Simulation summary

MoRu2Al [Fm-3m] by DFT-PBEsol → formation energy per atom -0.29 eV/atom
HfSi3C2Ge2 [Pmm2] by PET-MAD-S 1.6 (machine-learned potential) → formation energy per atom 0.14 eV/atom